Calculated properties

According to GGA-PBEsol, AuBa2O6Y (No. 225) has a calculated smallest valence-to-conduction band gap at the same k-point of 1.807 eV. According to r²SCAN, ordered HgS0.5Se0.5 (No. 122) has a mass density of 7.630 g/cm^3, a mean distance to the closest neighbouring atom of 2.601 angstrom, a length of lattice vector a of 6.067 angstrom, a unit cell dimension c of 12.11 angstrom and a ⟨d⟩ from the Hg site to its 4 NNs of 2.627 angstrom. According to PET-OMAD-S (machine-learned potential), ordered Sn0.5Ge0.5O2 (No. 65) has a mean atomic volume of 10.8 Å³ per atom. According to HSE, CaC2-type strontium carbide ((110)-plane biaxial strain: -1.2%) has an out-of-plane strain ε⊥ for the (110) orientation of 0.463 %. At the rev-vdW-DF2 level, S2Sb2Se (No. 166) shows an elastic stiffness c13 of 20.85 GPa, an elastic stiffness c33 of 39.38 GPa, an elastic stiffness c44 of 24.34 GPa and a Poisson's ratio (Voigt–Reuss–Hill average) of 0.237. At the BLYP level, Cl6LiRbSn (No. 149) (at 3 GPa) shows a relative permittivity εr (electronic contribution, averaged over directions) of 2.911, a long-wavelength index of refraction (isotropic average) of 1.706 and an optical birefringence (extraordinary minus ordinary) of -0.065. At the rev-vdW-DF2 level, CuKTe (No. 194) shows a formation energy from the elements of -0.61 eV atom⁻¹. According to r²SCAN, BiIr2P2Sb (No. 4) has a mass density of 11.16 g/cm^3, a mean distance to the closest neighbouring atom of 2.429 angstrom, a length of lattice vector a of 6.325 angstrom, a b-axis lattice constant of 6.253 angstrom, a unit cell dimension c of 6.329 angstrom and a β (conventional cell) of 112.5 deg. At the HSE level, Bi2In4Sr (No. 12) shows a calculated band gap of 0.00 eV. At the HSE level, ScGaN2 (P4/nmm) shows a calculated smallest valence-to-conduction band gap at the same k-point of 1.497 eV. According to MS1, 1T-platinum diselenide (No. 164) has a DOS near EF (about ±0.2 eV) of 0.123 states/eV per atom. At the WC level, ScNaF4 (P4/mmm) shows a conduction-band effective mass of 3.08 m_e.